DFT results

Formula & Space group & Case & Method & Remark & Result \\
\hline
Ca2GeF8 & C2/m & - & DFT-r2SCAN & - & m_e* 0.74 mₑ \\
P2TeSe8 & C2/m & - & DFT (LDA) & - & D(E) averaged from about 0.4 eV below to about 0.4 eV above E_F 0.219 states/eV per atom \\
VMnCoNi & Pmmm & - & DFT-PBEsol & doubtful & ΔH_f -0.19 eV atom⁻¹ \\
SrZrO3 & Pnma & -1.2% uniaxial strain parallel to [100] & DFT-PBEsol & - & strain energy per atom 1.293 meV per atom; tension-positive uniaxial stress -2.521 GPa \\